The (100) facet of sodium copper zirconium telluride (NaCuZrTe<sub>3</sub>) in Pnma (t<sub>film</sub> = 7.4 Å) was studied in HISS, where its electron affinity equals 3.37 eV. An ultrathin sheet of PbAt<sub>2</sub> in R-3m (2 layers thick) was studied in r2SCAN+rVV10, where its electron affinity equals 3.80 eV. Within r2SCAN, the (001) facet of barite-type strontium sulfate (t<sub>film</sub> = 6.9 Å) is found to have an electron affinity of 1.40 eV. Within OFR2, a (010) film of Ga2PAs (about 14 Å thick ({11-20} on the underlying hexagonal axes)) is found to have an electron affinity of 4.24 eV. The (110) facet of Zn<sub>2</sub>OS in I-42d (t<sub>film</sub> = 7.0 Å) was studied in PBEsol, where its electron affinity equals 4.26 eV. Within r2SCAN+D3(BJ), the (110) facet of strontium orthostannate (Sr<sub>2</sub>SnO<sub>4</sub>) in Cmce (t<sub>film</sub> = 10.4 Å) is found to have an electron affinity of 2.57 eV. The (11-20) facet of zinc hafnium nitride (ZnHfN<sub>2</sub>) in R-3m (t<sub>film</sub> = 5.0 Å) was studied in r2SCAN, where its electron affinity equals 2.69 eV. A (010) film of NiV2Se4 (about 8 Å thick, with Te for the outermost Se) was studied in r2SCAN (remark: doubtful), where its electron affinity equals 4.99 eV. Within PBEsol, the (10-10) facet of Pb<sub>2</sub>CdSe<sub>2</sub>Te in P-3m1 (t<sub>film</sub> = 11.1 Å) is found to have an electron affinity of 4.29 eV. Within r2SCAN, the (001) facet of SrRbCl3 in #62 (3.8 Å film) is found to have an electron affinity of 1.57 eV. Within LDA, the (101) facet of barium lead chloride (BaPbCl<sub>4</sub>) in P4/mmm (t<sub>film</sub> = 16.3 Å) is found to have an electron affinity of 4.19 eV. Within r2SCAN+D3(BJ)-ATM, a Sb-for-S substitution (next to 2 Te and 1 Zr) in a sheet of ZrTeS<sub>4</sub> (substituted fraction x = 1/48) (remark: doubtful: the cells may differ in a second way, such as a distortion that only some of them made, so their differences needn't come from the stated change) is found to have an electron affinity of 5.90 eV. Within r2SCAN, the (11-20) facet of lead aluminum zirconium oxide (PbAl<sub>2</sub>ZrO<sub>6</sub>) in P-3m1 (t<sub>film</sub> = 6.9 Å) is found to have an electron affinity of 2.91 eV. Within PBEsol, the (11-20) facet of cesium rubidium gold chloride (CsRbAuCl) in R3m (t<sub>film</sub> = 7.2 Å) is found to have an electron affinity of 1.86 eV. An ultrathin sheet of WSSe in Pm (2 layers thick) was studied in rev-vdW-DF2 (remark: doubtful), where its electron affinity equals 4.05 eV. Within vdW-DF3-opt1, the (001) facet of ordered Sn<sub>0.25</sub>Ge<sub>0.75</sub> in Cmcm (hydrogen-terminated film, 8.3 Å thick) is found to have an electron affinity of 3.91 eV. An ultrathin sheet of VPt<sub>4</sub>S<sub>3</sub>Se<sub>7</sub> in Cm (2 layers thick) was studied in rVV10 (remark: doubtful), where its electron affinity equals 4.95 eV. Within HSE06, the (100) surface of CsAlSe2 in C2/c (10.6 Å film) is found to have an electron affinity of 2.21 eV. Within r2SCAN, the (100) surface of GaAl2As3 in Pmn21 (12.1 Å film) is found to have an electron affinity of 4.12 eV. Within SCAN, the (11-20) facet of silver aluminium selenide (AgAlSe<sub>2</sub>) in R-3m (t<sub>film</sub> = 3.7 Å) is found to have an electron affinity of 3.64 eV. Within MS-PBEl, the (100) facet of barium strontium chloride (Ba<sub>2</sub>SrCl<sub>6</sub>) in Immm (t<sub>film</sub> = 10.1 Å) is found to have an electron affinity of 0.92 eV. Within r2SCAN+D3(BJ), the (001) facet of ordered Sr<sub>0.8</sub>Ca<sub>0.2</sub>O in I4/m (t<sub>film</sub> = 5.1 Å) is found to have an electron affinity of 0.92 eV. Within LDA+U, an ultrathin sheet of lead manganese bromide (PbMnBr<sub>4</sub>) in P2/m (3 layers thick) is found to have an electron affinity of 4.06 eV. The (010) facet of silver cadmium gallium telluride (AgCdGaTe<sub>3</sub>) in Cm (t<sub>film</sub> = 8.9 Å) was studied in WC, where its electron affinity equals 3.65 eV. The (10-10) surface of 4H-SiC in P63mc (8.0 Å film, hydrogen-capped) was studied in r2SCAN, where its electron affinity equals 2.05 eV. Within r2SCAN+rVV10+SOC, the (110) surface of Pb4CdS5 in I4 (12.9 Å film) is found to have an electron affinity of 3.46 eV. A film, in (11-20) orientation, of potassium hexafluoroiridate(V) (KIrF<sub>6</sub>) (approximately 8 Å thick, indexed in the unit cell of the ordered structure) was studied in r2SCAN, where its electron affinity equals 7.04 eV. The (100) facet of Na<sub>5</sub>HCl<sub>4</sub> in I4/mmm (t<sub>film</sub> = 7.8 Å) was studied in WC, where its electron affinity equals 1.43 eV. The (11-20) facet of cesium zinc indium chloride (CsZnInCl<sub>6</sub>) in P312 (t<sub>film</sub> = 6.5 Å) was studied in HSEsol, where its electron affinity equals 3.47 eV. The (100) facet of YBO<sub>2</sub>Se in Cmc2<sub>1</sub> (t<sub>film</sub> = 8.4 Å) was studied in HSE06, where its electron affinity equals 2.02 eV. The (11-20) facet of GaB<sub>3</sub>N<sub>3</sub>P in P3m1 (t<sub>film</sub> = 7.2 Å) was studied in r2SCAN+rVV10, where its electron affinity equals 3.86 eV. Within PBEsol, the (110) Cu2ZnGeS2Se2 surface in Pmn21 (10.0 Å film) is found to have an electron affinity of 3.98 eV.